| Crystal | Symmetry | System | Functional | ΔEf [eV atom⁻¹] | experiment |
|---|---|---|---|---|---|
| EuCu | #62 | - | r2SCAN | -0.12 | - |
| RbLu2F7 | #59 | - | r2SCAN+rVV10 | -4.12 | - |
| NbNi2 | #139 | - | r2SCAN | -0.23 | - |
| KTiH5 | #85 | - | PBE | -0.20 | - |
| disodium dichromate | #12 | - | r2SCAN | -1.96 | Na2Cr2O7 (P-1): formation enthalpy -1979 kJ/mol (298 K) |
| CrSeCl | #164 | - | r2SCAN+rVV10 | -1.19 | - |
| Hf5Sn2S12 | C2/m | - | PBE | -1.33 | - |
| alpha-lithium iodate | - | - | PBE | -0.93 | formation enthalpy -120.31 kcal/mol, or -1.0434 eV/atom (298 K) |
| YU2S2 | #166 | - | r2SCAN | -1.54 | - |
| MnCr2O8 | #2 | - | r2SCAN+U | -1.59 | - |
| Fe2W2O9 | I4/m | - | r2SCAN+U | -1.91 | - |
| Er2Be6O9 | #5 | - | PBE | -2.81 | - |
| alpha-uranyl hydroxide | - | - | r2SCAN+rVV10 | -2.32 | formation enthalpy -365.2 kcal/mol, or -2.262 eV/atom (α, 298 K) |
| chromium disilicide | #66 | no spin | r2SCAN | -0.25 | CrSi2 (P6222): formation enthalpy -0.334 eV/atom (298 K) |
| Mo(OH)3 | #2 | - | PBE | -1.16 | - |
| Zr4NiP | #124 | - | r2SCAN | -0.70 | - |